Simulation summary

At the PBE level, the (111) surface plane of gamma′-Co3Ti (6.1 Å slab) (remark: doubtful: it includes the strain energy of another functional's geometry) shows a surface energy γ of 2.7 J m⁻². According to r²SCAN+rVV10, the (001) surface plane of rock-salt thorium mononitride (5.1 Å slab) (remark: doubtful: it includes the strain energy of another functional's geometry) has a surface energy γ of 1.5 J m⁻². According to PBE, the (001) surface plane of MnP-type platinum silicide (11.9 Å slab) (remark: doubtful: it includes the strain energy of another functional's geometry) has a surface energy γ of 1.6 J m⁻². At the PET-MAD-S 1.6 (machine-learned potential) level, the (010) surface plane of CoSiTi (Pnma) (7.3 Å slab) shows a surface energy γ of 2.9 J m⁻². At the SevenNet-0 (machine-learned potential) level, the (0001) surface plane of D019 Ni3Sn (4.2 Å slab) shows a surface energy γ of 1.2 J m⁻². At the PBEsol level, the (100) surface plane of B27 titanium monosilicide (6.5 Å slab) (remark: doubtful: it includes the strain energy of another functional's geometry) shows a surface energy γ of 2.5 J m⁻². At the MACE-MPA-0 (machine-learned potential) level, the (100) surface of CuBiOTe (P4/nmm) (8.0 Å film) shows a surface energy γ of 0.3 J m⁻². According to PBE, the (010) surface plane of PdPtSi2 (Pmc21) (18.2 Å slab) has a surface energy γ of 1.9 J m⁻². At the PBE+D3 level, the (110) surface of NaS2 (I-42d) (3.4 Å film) (remark: doubtful: it includes the strain energy of another functional's geometry) shows a surface energy γ of 0.4 J m⁻². According to r2SCAN, the (001) surface plane of B20 nickel monosilicide (P213) (8.9 Å slab) has a surface energy γ of 0.9 J m⁻². According to PBEsol, the (10-10) surface plane of Al2Cu (P-3m1) (7.5 Å slab) (remark: doubtful: it includes the strain energy of another functional's geometry) has a surface energy γ of 1.3 J m⁻². At the PBEsol level, the (010) surface plane of calcium magnesium silicide (Pnma) (4.4 Å slab) shows a surface energy γ of 1.0 J m⁻².